bare (-111) surface of monoclinic HfO2, surface Hf atom (bonded to 6 O, and to N of the adsorbate; 0.8 Å below the adsorbate-free surface's top heavy atom) beside the adsorbed product of the step SiH(NMe2)3 → SiH(NMe2)2* + NMe2*, coverage = 0.76/nm2 by PBEsol ΔSCF on r2SCAN+rVV10 geometries (remark: its lab check passed, but had no case like this; its calibration, in a metal, may not carry over; the product may have lower forms; less sure for a transition metal in a compound) → BE(Hf 4f7/2) relative to E_vac of the surface prior to adsorption (single-line experimental calibration) 21.01 eV
polar orthorhombic (Pca21) Hf0.5Zr0.5O2 with La on 12.5% of the cation sites and compensating vacancies on 3.12% of the O sites, Hf14Zr14La4O62 SQS (one configuration), (001) film strained biaxially by 0%, collective polarization reversal, anions crossing the cation planes, Pbcm-mediated by LDA (remark: not checked against measurements; includes an atom's hop to another site) → polarisation switching barrier 180.0 meV per formula unit, energy of the polarization-reversed state with respect to the starting state, for a fixed dopant arrangement 55.9 meV per formula unit, ½ΔP on switching, c-axis component 76.2 μC/cm2